{"compound": "tetragonal Al1 Pt1 Ta1", "space_group": "I4mm", "method": "r2SCAN", "reflectivity at 450 nm [%]": 49, "reflectivity at 550 nm [%]": 52, "reflectivity at 633 nm [%]": 58, "reflectivity at 650 nm [%]": 58}